V_Nb in a-NbN, mean over sites
functional: RPBE on r2SCAN geometries
remark: not checked against measurements; a learned potential made the glass; sites were chosen for an easy hop of the host's atom
Em (adjacent Nb atom into the vacancy): 1.44 eV

V_Nb in a-Ni60Nb40, mean over sites
functional: PBEsol on r2SCAN geometries
remark: not checked against measurements; a learned potential made the glass; only 2 sites gave a value; sites were chosen for an easy hop of the host's atom
Em (adjacent Nb atom into the vacancy): 0.86 eV